Within PBEsol ΔSCF on r2SCAN+rVV10 geometries, a surface Ga atom (bonded to 4 O, and to F of the adsorbate; 1.8 Å below the adsorbate-free surface's top heavy atom) beside reacted NF3 (split into FNO (with O from the slab, with no bond to the surface), F (on Ga and Zn) and F (on Ga)) on a-InGaZnO4 functionalized with OH at 6.9 groups/nm² (coverage 0.86 per nm²) (remark: its lab check passed, but had no case like this; one small patch, and a learned potential made the glass; the surface is metastable, as it has a lower form; its calibration, in a metal, may not carry over; other products may be lower) is found to have a Ga 2p3/2 core-electron binding energy (CEBE) from the adsorbate-free substrate's vacuum level on a scale anchored to one measured line of 1122.39 eV.